Crystal  Symmetry  System  expt.  Functional  Result
BeMg$_2$Te$_3$  Imm2, no. 44  temperature: 300  -  Boltzmann equation in PET-MAD, on a structure that the potential relaxed and DFT didn't  ratio of coherences' conductivity κ$_C$ to total lattice thermal conductivity at room temperature (Boltzmann equation, machine-learned force field) 0.51 %; 4ph share of the total scattering rate of heat-carrying phonons at room temperature (phonon BTE with an ML potential) 14.5 %; phonon MFP at 50% of cumulative κ$_L$ at room temperature from the Boltzmann transport equation with an MLIP 121.6 nm; lattice thermal conductivity along the a axis at room temperature from the Boltzmann transport equation with a machine learning interatomic potential 15.83 W/m-K; bb component of the lattice thermal conductivity tensor at room temperature (BTE with MLIP force constants) 14.23 W/m-K; lattice thermal conductivity along the c axis at room temperature (BTE, MLIP) 14.08 W/m-K
Pt$_6$AsTe$_3$  R3m, no. 160  -  -  r2SCAN meta-GGA  K$_0$ 65 GPa
(100)-oriented Al$_2$Os$_3$Ge$_3$ surface  P$\bar{4}$n2, no. 118  -  -  r2SCAN meta-GGA  specific surface energy 2.24 J/m²
InSr$_3$As$_3$  Pnma, no. 62  -  -  r2SCAN+rVV10  ΔE$_f$ -1.22 eV/atom
Be$_2$BAsSeS  P3m1, no. 156  temperature: 300  -  r2SCAN meta-GGA  lattice contribution to the thermal conductivity at room temperature, maximized over direction (Boltzmann equation, r2SCAN functional) 122.27 W/m-K; lattice contribution to the thermal conductivity at room temperature (directional average, single isotope per element, r2SCAN + BTE) 142.21 W/m-K; 4-phonon to total scattering rate ratio for heat-carrying modes (phonon BTE, r2SCAN, 300 K) 5.7 %; thermal-conductivity-weighted median phonon mean free path at room temperature from r2SCAN BTE calculations 199.0 nm; lattice thermal conductivity κ$_a$ at room temperature from r2SCAN BTE calculations 122.27 W/m-K; lattice thermal conductivity along the b axis at room temperature (BTE, r2SCAN) 122.27 W/m-K
AlGeSe$_3$  R$\bar{3}$, no. 148  -  -  HSE06 hybrid DFT  calculated energy gap 2.13 eV
ordered ZnSb$_{1.5}$As$_{0.5}$  P4$_1$, no. 76  -  -  HSE06 hybrid DFT  calculated E$_g$^dir 1.26 eV
Co$_3$Si$_8$  Pm$\bar{3}$m, no. 221  -  -  r2SCAN meta-GGA  volume per atom 13.2 Å3/atom
Hf2Zr2CuAu  P4/mmm  (102) surface  -  r2SCAN meta-GGA  specific surface energy 1.90 J/m²
WB (tungsten monoboride)  Cmcm, no. 63  -  WB (β, orthorhombic Bf CrB-type, Cmcm): Young's modulus = 608 GPa  DFT (PBEsol)  modulus of rigidity (G) 166 GPa; Young modulus 431 GPa
MoO$_3$ (molybdenum(VI) oxide)  R3, no. 146  temperature: 900, bands: hse06, carriers: electrons, doping: 19  -  AMSET without the carriers' screening of phonons (r2SCAN's bands fitted to HSE06's, with spin-orbit coupling)  relative contribution of polar optical phonons to electron scattering in the pure crystal at 900 K 87 %; intrinsic electron–polar-phonon scattering rate at 900 K 425.0 per ps; n-type electrical conductivity from AMSET at a carrier density of 10¹⁹ cm⁻³ and T = 900 K 3 S/cm; n-type Seebeck coefficient S (10¹⁹ cm⁻³, 900 K, AMSET) -591 μV K⁻¹
(11$\bar{2}$0)-oriented α-zirconium surface  -  -  Zr (α (hcp), P63/mmc): mean surface energy = 1.9 J/m²  r2SCAN+D4  specific surface energy 1.83 J/m²